Calculated properties

Compound, Method, Result
CoAl (110) on a Ti-ended Ti2SnC (0001) (211 MAX type) substrate, r²SCAN+rVV10, reversible work per unit area to separate the interface into two free surfaces 4.61 J/m²; work of adhesion (lesser of the work of separation and twice the metal surface energy) 4.61 J/m²; contact angle 43.4 degrees; equilibrium interfacial distance d0 2.27 Å
vertical Mo0.25W0.75S2/MoTe2 heterostructure of monolayers, r²SCAN+rVV10 with HSE06 band edges, conduction band offset Ec(Mo0.25W0.75S2) − Ec(MoTe2) -0.155 eV